First-principles data

At the r2SCAN meta-GGA level, Ti$_3$NiB$_2$ (Amm2, No. 38) shows a volume of 12 A^3/atom.